Computed values

the Sc vacancy on Al/Sc-terminated C15 Al2Sc(110), ideal cut, lowest-energy termination | DFT (r2SCAN) (remark: not checked against measurements; uses lower magnetic states in which it wasn't relaxed; this ideal face wouldn't be stable in equilibrium) | E_f^eff at 300 °C (relative to stoichiometric bulk) 0.44 eV
tetragonal Al4Ca (space group I4/mmm), V_Al-V_Ca divacancy | RPBE (remark: the same calculation in r2SCAN missed its lab check on diffusion in compounds) | defect formation energy (effective), E_f^eff, for the on-stoichiometry crystal at 300 °C 1.00 eV
V_Si on Si-terminated C49-TiSi2(010), ideal cut, lowest-energy termination | DFT (PBEsol) (remark: not checked against measurements; this ideal face wouldn't be stable in equilibrium) | E_f^eff at 300 °C (relative to stoichiometric bulk) 0.64 eV
Al adatom on the Al-terminated D0_22 Al3Nb(103) surface, ideal cut, lowest-energy termination | RPBE (remark: not checked against measurements; uses lower magnetic states in which it wasn't relaxed; this ideal face wouldn't be stable in equilibrium) | E_f^eff at 300 °C (relative to stoichiometric bulk) 0.06 eV